Computed values

1. trigonal ordered ZnS0.5Se0.5 (#156), +0.8% equibiaxial strain in (0001): Stillinger-Weber (force field) lowest optical phonon at the zone centre (negative if imaginary) 97.97 cm⁻¹
2. β-AgI (#186), at p = 1 GPa: GFN1-xTB (tight binding) lowest optical phonon at the zone centre (negative if imaginary) 28.15 cm⁻¹